Calculated properties

Calculations on F⁻-induced Si–Ge bond scission in the SiGe model cluster SiH₂(GeH₃)-GeH₃ in water (1 further explicit water, etchant at 1 mol/L, associative path) with DLPNO-CCSD(T)/CBS//B3LYP-D4 plus ωB97M-V/SMD solvation (remark: this method missed its lab check; with so few waters the barrier may be far off; ωB97M-V's barriers for Ge and SiGe are far above those from measured etch rates) yield a ΔG‡(25 °C, largest rise from reactants or any earlier minimum) of 47.8 kJ/mol and a common logarithm of the transition-state theory (TST) rate per bond per second in 1 molar etchant at 25 °C of 4.4.
Calculations on the vacancy-N pair (v_O–N_O) in rhombohedral lanthanum aluminum oxide in R3̄c (in its lowest form at each charge) with hybrid DFT (HSE06) (remark: not checked against measurements) yield a (0/-1) CTL above the VBM of 4.10 eV.
Calculations on a Zn atom (bonded to 4 O; 3.70 Å from the defect) at interstitial H (charge -1; as H on metal; nearest metals In at 1.8 Å, Zn at 1.9 Å, Ga at 2.3 Å, In at 2.6 Å and In at 3.5 Å) in a-InGaZnO (In:Ga:Zn = 2:3:1) with DFT (r2SCAN) (remark: such values missed their lab check; a learned potential made the glass; usually not the lowest form at this charge; includes a lasting rearrangement of the glass) yield a ⁶⁷Zn quadrupolar coupling constant C_Q of -13.8 MHz and an EFG asymmetry parameter η of 0.88.
Calculations on gaseous Cu(dmae)2⁻ (singlet, rearranged, anion of: bis(2-dimethylaminoethoxo)copper) with ωB97X-D3(BJ) yield a Hirshfeld charge on Cu of 0.26 e.
Calculations on the reactant complex of the gas-phase protolysis Rh(acac)(cod) + H2O2 → Rh(OOH)(cod) + Hacac (singlet; Hacac: acetylacetone (enol), acac: acetylacetonate, cod: 1,5-cyclooctadiene) with r2SCAN-D4//ωB97X-D3(BJ) (remark: not checked against measurements) yield an enthalpy minus the summed enthalpies of the isolated reactants, all at 298 K of -31.8 kJ/mol.
Calculations on Mo₃Si thermal ALD on Mo₃Si(110), Si-terminated, Mo((CH₃)₃CN)2(N(CH₃)₂)2 dose followed by SiH₄ dose (doses: 10 Pa for 2 s then 100 Pa for 10 s, with 5 s purges) with a mean-field microkinetic model on rev-vdW-DF2 (worse than guessing on published processes) (remark: this model missed its lab check; growth from the precursor alone may be false; the model has no sink for the precursor's carbon, so any that stays limits growth; saturation is unsure, as dense layers rebuild the surface; no growth of Mo3Si, with solid Si3N4 favoured; that may be false, as this functional puts deposition too far uphill) yield a net Mo growth per cycle at 200 °C of 0.0055 atoms/nm² and a net Si growth per cycle at 200 °C of 0.011 atoms/nm².
With rev-vdW-DF2//r2SCAN+rVV10, we obtain for a neutral N atom on Si's site in H-covered (112̄0) face of 4H-SiC (1.07 nm² cell) (remark: r2SCAN+rVV10 missed its lab check; includes a rearrangement of the surface; the dopant has lost some of that site's bonds) a segregation energy E(top atomic layer) − E(atomic layer 5) of -2.28 eV, a segregation energy from the fifth to the second atomic layer (negative if favorable) of -0.69 eV, a third-atomic-layer segregation energy referenced to the fifth atomic layer (negative if exothermic) of -0.11 eV and a segregation energy E(L4) − E(L5) of -0.06 eV.
With DFT (r2SCAN), we obtain for the vacancy-Be pair (v_N–Be_Al) in 2H-aluminum nitride (charge 0, atom: Al with 3 N at 1.89 to 1.90 Å, 1.9 Å from the defect) (remark: the vacancy's electrons may be shared out unevenly) an Al Bader charge q (ground state) of 1.81 e and a Δq_Bader(Al) relative to the pristine bulk of -0.59 e.
Calculations on interstitial K in Al2SbAs in P-4m2 (an ordered alloy) with r2SCAN+rVV10 with HSE06 band edges + a hydrogenic model with r2SCAN's band mass (remark: a lower state may be missing; spin-orbit coupling matters here, and is left out) yield a (+1/0) CTL above the VBM of 1.31 eV and a (+1/0) CTL below the CBM of 0.02 eV.
With HISS, we obtain for the H-vacancy pair (Hᵢ–v_O) in ordered Hf₀.₅Zr₀.₅O₂ in Pc (on the O site with 2 Hf + 2 Zr neighbours at a mean 2.19 Å, net spin 0 μB at charge -1 and 1 μB at charge -2, in a metastable form at charge -2) (remark: the host also self-traps holes; such values missed their lab check) a PL band width W(0 K) for hole capture by the -2 state of 0.49 eV.
Calculations on Si-Si cleavage by HF₂⁻(aq) in silicon modeled as the SiH₃-SiH₃ cluster (1 further explicit water, etchant at 1 mol/L, associative path) with r2SCAN-D4/SMD//B3LYP-D4 (remark: this method missed its lab check; with so few waters the separated reactants lie too high, so the etchant seems too reactive) yield a Gibbs energy change ΔG for forming the prereaction complex from the separated reactants at 25 °C of 30.0 kJ/mol, a ΔG of the adduct intermediate with respect to the separate reactants at 25 °C of 59.3 kJ/mol, a Gibbs free energy of TS2 (Si–Si cleavage with 2 H transfers) relative to the separated reactants at 25 °C of 87.0 kJ/mol and a Gibbs free energy of the product complex relative to the separated reactants at 25 °C of -70.5 kJ/mol.
With r2SCAN+rVV10, we obtain for the etch step (*Si)(*SiH)2SiI + I2(g) → (*Si)(*SiH)SiI2 + *SiHI (I2 breaking the Si-Si chain bond) on H-terminated Si(110) (one H per surface Si atom) (1.25 nm² cell) (remark: not checked against measurements) an adsorption energy of the pre-reaction complex (negative if exothermic) of -0.43 eV, an energy change on forming the product from the separated reactants of 1.49 eV and a reaction energy from separated reactants to product at the most favorable site found of 0.84 eV.
Calculations on the reaction CH3CH2I* → C2H5* + I* on Ru(0001) precovered with 5.9 CH3 per nm² (1.02 nm² cell) with rev-vdW-DF2 (remark: this method missed its lab check on clean surfaces' barriers; any barrier to entering the layer is left out) yield a transition-state energy referenced to the vapour-phase reactant of -0.66 eV.
Calculations on the (CH₃)₃CNH₂ adsorbate on the aluminum-terminated (110) face of Al₃Ta already covered by 17.2 additional aluminum atoms per square nanometer (1.4 nm² cell) with rev-vdW-DF2 (remark: this method missed its lab check on clean surfaces) yield an energy of adsorption (negative = exothermic) of -0.98 eV and a ΔΔE_ads vs. clean surface (positive = weaker binding) of 0.19 eV.
With PBEsol + defect scattering theory, we obtain for interstitial N next to a vacancy of Al in Ni2Al3 in P-3m1 (vacancy on the 2d Al site) (remark: not checked against measurements; only metastable, as the same atoms are lower as a pair) a Δρ0,avg/c in the dilute limit of 35.5 μΩ cm per at.%.
Calculations on the reaction Cl* + SiH3* → SiH3Cl (ligand's removal by a reducing agent's fragment; following SiH3Cl → SiH3* + Cl*; the grafted Si is bonded to four Ta of the surface) on bare Ta(110) (1.23 nm² cell) with RPBE//r2SCAN+rVV10 (remark: not checked against measurements) yield a ΔE_rxn (separated products) of 2.73 eV.
Calculations on substitutional Ru on W sites at the (114)[11̄0] symmetric tilt grain boundary of C11b-WSi₂ (most stable site, one solute atom per 0.82 nm²) with DFT (r2SCAN) yield a shortest Ru-Si distance from the solute of 2.43 Å, a shortest Ru-W distance from the solute of 3.06 Å, a Q_Bader(Ru solute) of -0.87 e and a Voronoi volume VV of solute Ru of 13.6 Å^3.
Calculations on an O vacancy near the interface of Hf₀.₅Zr₀.₅O₂/SiO₂ on Si(001) (1.7 Å into the amorphous Hf0.5Zr0.5O2 from interface 2, the first interface of SiO2 with Hf0.5Zr0.5O2, at a site bonded to 3 Hf, Fermi level at the VBM of Si, against O2 molecules) with DFT (r2SCAN) (remark: one site in one model; not converged with the cell's size; a lower structure may be missing; not checked against measurements) yield a ΔHf (q = +2) of 5.25 eV.
With r2SCAN molecular dynamics, we obtain for the recoil ejection of HfF from the surface of hydroxylated monoclinic HfO2(001), with 7.6 bridging OH per nm², then modified (OH replaced by F: 0.9 per nm²) (kick along the outward normal to the group HfF as a whole with ligands that it shared with its neighbours, which has 5 Hf-O and 1 F-Hf bonds to the surface and whose Hf lies 1.75 Å below the highest atom, 1.06 nm² cell at 0 K, one trajectory after a recoil of 17.99 eV) (remark: may be off, as the trajectory didn't conserve energy well) an emission angle θ with respect to the surface normal as the HfFO(OH) comes clear of 12 deg, a lateral center-of-mass kinetic energy of HfFO(OH) upon detachment from the surface of 0.05 eV, a rotation-vibration kinetic energy of the HfFO(OH) fragment as it breaks free of the surface of 0.87 eV, a slab kinetic energy as HfFO(OH) clears the surface of 2.82 eV and a largest slab-atom displacement at the moment the ejected HfFO(OH) comes clear of 2.81 Å.
Calculations on Zn substituting for Si near the a-SiO₂/a-InGaZnO₄ interface (1.0 Å into the amorphous SiO2 from interface 1, at a site bonded to 4 O) with DFT (r2SCAN) (remark: one site in one model; shallow levels aren't counted; includes a wider rearrangement of the stack) yield a thermodynamically stable charge state with EF at the valence band maximum of amorphous InGaZnO₄ of 2 e and a q at EF = E_CBM of amorphous InGaZnO₄ of -2 e.
Calculations on the reaction N-H* + SiH2(NEt2)2 → N-SiH2(NEt2)* + HNEt2 (first ligand exchange) on SiO₂(101) (α-cristobalite, 4.9 NH₂/nm²) (1.63 nm² cell) with RPBE//r2SCAN+rVV10 (remark: r2SCAN+rVV10 missed its lab check on barriers; the surface is metastable, as it has a lower form) yield an E_act (adsorbed reactants → TS) of 1.35 eV, an ETS relative to the separated reactants of 1.99 eV, a reverse energy barrier starting from an intermediate of 1.62 eV and an effective barrier with desorption included (largest climb from any state to a later one along the reaction path) of 1.99 eV.
Calculations on the etch step *Ta + *OH + HBr(g) → *Ta-Br + H2O(g) (HBr turning OH into H2O) on amorphous Ta2O5 with 4.7 OH per nm² (at a site with one Ta that starts bonded to O at 1.86, O at 1.90, O at 1.93, O at 1.97, O at 2.16 and O at 2.17 Å, 1.27 nm² cell) with HSE06-D3(BJ)//r2SCAN+rVV10 (remark: not checked against measurements; a barrierless path may exist; a higher saddle may lie on the way; one patch of a glass that a learned potential made; the saddle covers only a later part of the step; the saddle covers only part of the step; the surface is metastable, as it has a lower form) yield a reverse activation energy relative to the adsorbed products of 0.13 eV.
Calculations on an In atom (bonded to 6 O; 3.85 Å from the defect) at an O vacancy holding two H (charge 0; as two H on metals; the missing O was bonded to 2 In and 1 Ga; nearest metals Ga at 2.0 Å, In at 2.0 Å, In at 2.2 Å, Ga at 3.2 Å and Ga at 3.4 Å) in a-InGaZnO (In:Ga:Zn = 3:2:1) with DFT (r2SCAN) (remark: not checked against measurements; a learned potential made the glass; with the core hole its sign may differ) yield an initial-state In 1s core-level binding energy shift relative to the In average in the defect-free film of 0.06 eV and an initial-state In 1s core-level binding energy shift relative to the same atom in the defect-free structure of 0.01 eV.
With RPBE ΔSCF on r2SCAN+rVV10 geometries, we obtain for a C atom (bonded to 3 H and C; one of 4 alike) of intact adsorbed Hf(NEtMe)4 on clean Cu(111) (coverage 0.67 per nm²) (remark: not checked against measurements; the hole is probably overscreened in this small cell; a charge-transfer final state, so the main line may lie higher) a core-level C 1s binding-energy shift (relative to C bonded to 3 H and C in gaseous Hf(NEtMe)4, after adding the adsorbate-free surface's work function) of 0.20 eV.
Calculations on O interstitial migration in Ta₅N₆ in P6₃/mcm (in the fastest direction, along [001]) with r2SCAN+rVV10 + harmonic transition-state theory on rescaled r2SCAN geometries and vibrations (remark: not checked against measurements; the real crystal is probably full of vacancies, unlike this ideal one; a lower path may have been missed; most of the impurity would be trapped at vacancies, so a measured diffusivity would be lower) yield a log10 diffusivity (m²/s, T = 100 °C) of -33.1, a log10 diffusivity (m²/s, T = 400 °C) of -21.0, a log10 diffusivity (m²/s, T = 800 °C) of -15.4, an Arrhenius activation energy Ea of diffusion at 400 °C of 2.01 eV and a log10 D0 (D0 in m²/s, T = 400 °C) of -6.0.
Calculations on an O atom (neighbours Zn at 1.96 Å (which has 4 O), Zn at 2.00 Å (4 O), Zn at 2.12 Å (5 O), In at 2.23 Å (6 O)) in amorphous indium-zinc oxide (1:2 In:Zn) (defect-free, quenched sample 4, 1 eV broadening, energy scale calibrated to ZnO's measured peak) with r2SCAN with a full core hole (remark: such values missed their lab check; a learned potential made the glass) yield an E_onset (O K-edge, σ = 0.25 Mb) of 532.04 eV, an O K-edge XAS intensity-weighted average energy (IWAE, 528–548 eV) of 538.24 eV, a position of the 1st of 2 absorption peaks at the O K edge of 533.9 eV and an O K-edge NEXAFS peak energy (2nd peak out of 2) of 537.9 eV.
Calculations on the C-Ti pair (Cᵢ–Ti_Si) in 4H-silicon carbide in P6₃mc (4H polytype, charge -1, spin 1/2, on the quasi-cubic site of Si, about Cs symmetry, nucleus: Si with 4 C at 1.84 to 1.91 Å, 4.39 Å from the atom with the most spin, mean of 2 alike) with r2SCAN on HSE06 geometries (remark: the isotropic part lacks core polarization) yield an isotropic part of the ²⁹Si hyperfine tensor of -16.0 MHz and an anisotropic ²⁹Si hyperfine constant b (A∥ = a + 2b) of -1.15 MHz.
Calculations on HfO₂ in the antipolar Pbca structure, dual-substituted on the cation sublattice with 6.25% Si and 6.25% Ce (stress-free, one quasi-random Hf28Si2Ce2O64 cell) with DFT (PBEsol) (remark: not checked against measurements) yield a shortest edge length of the pseudo-cubic unit cell of 5.010 Å, a pseudocubic lattice parameter bpc, with apc ≤ bpc ≤ cpc of 5.071 Å and a largest pseudocubic lattice parameter of 5.217 Å.
With DFT (r2SCAN), we obtain for the C54 TiSi₂(001)/wurtzite AlN(0001̄) (N-terminated) coincidence interface with As at a substitutional Si site (substituting on the most open Si site, one solute atom per 0.79 nm², matched at 4:9 surface cells, rotated by 0.1°, AlN strained by 2.5% and 1.9%, with a the shortest axis and c the longest) (remark: not checked against measurements; an idealized interface, with no sites tried inside the AlN) a segregation energy relative to a substitutional site in bulk TiSi₂ (negative = favorable segregation) of 0.14 eV.
With DFT (PBEsol), we obtain for the band of the Mo-O stretch of O bonded to Mo (one mode per cell) at the reacting site after the step MoOCl4 → MoOCl3* + Cl* on bare Mo(110) (1.1 nm² cell) (remark: not checked against measurements; the product may have lower forms) an infrared band strength per cell for out-of-plane polarisation of 59 km/mol.
With optB88-vdW//rev-vdW-DF2, we obtain for the reaction Rh(cyclo[CCH2CH2CHCHCH2CH2CH])(acac)* → Rh(acac)* + cyclo[CCH2CH2CHCHCH2CH2CH]* on Rh(211) (acac: acetylacetonate) (remark: the same calculation in rev-vdW-DF2 missed its lab check; an adsorbate's ring lies on the surface, and has nearly left its metal) a transition-state energy relative to the adsorbed reactant of 0.06 eV.
Calculations on Re 2-mer on monolayer hexagonal BN (lowest heaped or upright form) with r2SCAN+rVV10 yield a min. d(Re–Re), intracluster of 2.13 Å, a nearest-neighbour distance to surface N of 2.28 Å, a Bader charge transfer from the cluster to the support (positive when the cluster loses electrons) of 0.25 e, a sum of the Hirshfeld spin moments of the cluster atoms of 1.9 μ_B and a metal–support adhesion energy of the whole cluster, with the free cluster held in its adsorbed shape (positive if bound) of 1.06 eV.